Computed values

Q: What does WC give for the (101) surface of MoCr4 [I4/m] (10.6 Å film) (remark: doubtful: it includes the strain energy of another functional's geometry)?
A: The surface energy γ is 3.57 J/m².

Task: estimate the r2SCAN+rVV10 result for the point defect B<sub>Fe</sub><sup>×</sup> (3-fold site) in Fe<sub>12</sub>B<sub>5</sub>Si [Immm] (36-atom cell, from the pure elements) (remark: doubtful: it includes the strain energy of another functional's geometry).
Answer: E<sub>f</sub> 1.37 eV

Q: What does PET-OMAD-S (machine-learned potential) give for a neutral Sn vacancy (site 1 of 5) in La3ScSn12 [P4/mmm] (32-atom cell, from the pure elements)?
A: The E<sub>f</sub> is 0.52 eV.

Q: What does PBEsol give for the (010) surface plane of RhSn<sub>4</sub> [Ccce] (11.5 Å film)?
A: The computed VBM–CBM gap is 0.00 eV.